Within r2SCAN, the (100) surface of BaPd2SnSb in P4/nmm (7.0 Å film) is found to have an average nearest-neighbor distance ⟨d$_{NN}$⟩ of 2.815 Å, a slab thickness between the outermost nuclei of 4.981 Å and a minimum distance between any two atoms of 2.586 Å.
Within HSE06, the (100) surface plane of InAl$_4$P$_4$As in Imm2, no. 44 (7.9 Å thick film) is found to have an average nearest-neighbor distance ⟨d$_{NN}$⟩ of 2.366 Å, a slab thickness between the outermost nuclei of 6.767 Å and a minimum distance between any two atoms of 2.327 Å.
Within PBEsol, the (001) surface plane of PtAu in P4/nmm, no. 129 (8.1 Å thick film) is found to have an average nearest-neighbor distance ⟨d$_{NN}$⟩ of 2.783 Å, a slab thickness between the outermost nuclei of 5.974 Å and a minimum distance between any two atoms of 2.764 Å.
Within r2SCAN, the (010) surface plane of Sr$_2$ZnAl$_3$ in Cm, no. 8 (4.7 Å thick film) is found to have an average nearest-neighbor distance ⟨d$_{NN}$⟩ of 2.844 Å, a slab thickness between the outermost nuclei of 3.064 Å and a minimum distance between any two atoms of 2.578 Å.
Within HSE06, the (100) surface of In3Al2Sb5 in I-4m2 (4.5 Å film) is found to have an average nearest-neighbor distance ⟨d$_{NN}$⟩ of 2.705 Å, a slab thickness between the outermost nuclei of 3.317 Å and a minimum distance between any two atoms of 2.608 Å.
Within r2SCAN, the (11-20) surface of IrCo2Ni in P-6m2 (3.9 Å film) is found to have an average nearest-neighbor distance ⟨d$_{NN}$⟩ of 2.364 Å, a slab thickness between the outermost nuclei of 2.629 Å and a minimum distance between any two atoms of 2.261 Å.
The (11$\bar{2}$0) surface plane of Co$_2$AuCuSn$_4$ in P$\bar{3}$m1, no. 164 (10.1 Å thick film) was studied in r2SCAN, where its average nearest-neighbor distance ⟨d$_{NN}$⟩ equals 2.551 Å, its slab thickness between the outermost nuclei equals 8.165 Å and its minimum distance between any two atoms equals 2.489 Å.
Within r2SCAN, the (11$\bar{2}$0) surface plane of CdInSbS in R3m, no. 160 (6.6 Å thick film) is found to have an average nearest-neighbor distance ⟨d$_{NN}$⟩ of 2.589 Å, a slab thickness between the outermost nuclei of 5.254 Å and a minimum distance between any two atoms of 2.466 Å.